cristobalite-type boron phosphate (I-4), +1.6% biaxial strain in the (001) plane, other dimensions held
functional: HSE06@PBE
calculated minimum direct band gap: 9.407 eV

CdZn2Te3 (P3m1), at 2 GPa
functional: GGA-PBE
calculated minimum direct band gap: 0.899 eV